Calculated properties

With r2SCAN molecular dynamics, we obtain for the recoil ejection of SiF from the surface of β-Si3N4(0001) with a density of 6.0 nm⁻² F and 6.0 nm⁻² NH (kick 50° from the outward normal at a random open azimuth to the group SiF as a whole, which has 3 Si-N bonds to the surface and whose Si lies 1.28 Å below the highest atom, 1.50 nm² cell at 0 K, one trajectory after a recoil of 27.73 eV) a normal translational energy of SiF at t = 7.63 fs of 9.59 eV, a normal translational energy of SiF at t = 16.32 fs of 7.01 eV, a normal translational energy of SiF at t = 26.3 fs of 5.22 eV, a normal translational energy of SiF at t = 38.73 fs of 3.27 eV, a normal translational energy of SiF at t = 53.32 fs of 2.47 eV and a normal translational energy of SiF at t = 70.2 fs of 1.84 eV.